formula & case & functional & remark & phonon frequency (below which 50% of the heat is carried) [THz] & phonon mean free path (below which 50% of the heat is carried) [nm] \\
\hline
3C-SiC & Cd-for-C substitution, charge +1, 3 unpaired electrons, no free-carrier scattering, 1e20 defects/cm³, 300 K, relaxation-time approximation & PBEsol (partly with r2SCAN force constants) + T-matrix and Boltzmann transport & the same calculation in r2SCAN missed its lab check on dopants that give free carriers; the defect's scattering is probably a little low; leaves out scattering by the defect's spin or reorientation; may not be converged in the phonon mesh; from a small supercell, whose images affect the defect strongly & 4.6 & 250 \\